Simulation summary

compound  symmetry  case  functional  remark  effective mass of electrons [mₑ]
RbKCdSi  Amm2  -  r2SCAN meta-GGA  -  0.55
Li2HCl  R-3m  -  r2SCAN+D3(BJ)  -  0.48
Hf3S5Te  P31m, no. 157  2D form, 4 ML  rVV10  -  0.44
MgGeAsP  I212121  -  DFT (PBEsol)  doubtful  0.15
NbZrNO3  P21, no. 4  -  r2SCAN meta-GGA  doubtful  2.26
Al3GaS4Se2  Cm  -  r2SCAN meta-GGA  -  0.46
Zn2CdMg2Te5  I-4m2, no. 119  -  DFT (PBEsol)  -  0.11
Ag2SrTe2  I4/mmm, no. 139  -  HISS  -  0.23